Simulation summary

* PtGa (space group P213), (001) surface, 9.9 Å film: LDA work function 4.9 eV
* ordered W0.5Mo0.5Si2 (space group C2/m), (100) facet, t_film = 11.8 Å: PBE work function 4.5 eV
* HfPtGe2 (space group Pmn21), (100) facet, t_film = 7.6 Å: r²SCAN work function 4.4 eV
* PdAuSn8 (space group C222), (010) facet, t_film = 5.8 Å: PBEsol work function 4.2 eV
* TaC, (001) film, about 11 Å thick: BLYP work function 3.3 eV
* MgAl2Si2 (space group P-3m1), (11-20) facet, t_film = 6.1 Å: LDA work function 4.8 eV
* HfMoCN (space group P3m1), (11-20) facet, t_film = 9.0 Å: PBEsol work function 4.1 eV
* Fe3CoPtNi (space group P3m1), (11-20) facet, t_film = 4.0 Å: LDA work function 5.1 eV
* LiNiO2 (space group I41/amd), (001) surface, 6.2 Å film: PBE work function 5.0 eV
* Ga3Te2Se, Sb replacing Te (site 4 of 4) in a sheet, 8.33% Sb doping: LDA work function 5.2 eV
* Ru (space group Fm-3m), (111) surface, 6.6 Å film: PBEsol work function 5.4 eV [experimental value: Ru (hcp, P63/mmc): work function 4.52 eV (photoelectric)]
* ThAgPO, film, in (100) orientation,, around 8 Å in thickness, indices relative to the ordered structure's axes, outermost Th exchanged for Sn: HSE06 (remark: doubtful: this k-mesh is coarse for a metal) work function 5.1 eV
* AlBP2 (space group C2/m), (100) facet, t_film = 17.6 Å: PBEsol work function 5.3 eV
* SnSi2CGe2 (space group Imm2), (100) facet, t_film = 5.6 Å: PBEsol work function 4.8 eV
* Co, film, in (0001) orientation,, ca. 14 Å thick: vdW-DF-C09 work function 4.9 eV
* Ir2P, film, in (111) orientation,, around 10 angstroms thick, outermost iridium swapped out for nickel: PBE work function 4.4 eV
* cementite-type Pd3P, (010) facet, t_film = 3.7 Å: r²SCAN work function 4.6 eV
* nisbite (NiSb2), (010) facet, t_film = 15.9 Å: r²SCAN work function 4.6 eV
* CuAuSn, film, in (001) orientation,, approximately 13 Å in thickness, {001}-oriented in the parent tetragonal frame, indium in place of the outermost tin: PBEsol work function 4.3 eV
* InS, P substituting for S in a sheet, 25% P: r²SCAN (remark: doubtful) work function 6.0 eV
* HfSnS2Se2, Cl replacing S in a sheet, 8.33% Cl doping: r²SCAN (remark: doubtful) work function 5.7 eV
* ReSTe (space group F-43m), (001) facet, t_film = 15.3 Å: RPBE work function 4.6 eV
* löllingite (FeAs2), (100) facet, t_film = 15.8 Å: PBE (remark: doubtful) work function 4.7 eV
* α′-CoFe, (110) facet, t_film = 12.1 Å: PBEsol work function 4.3 eV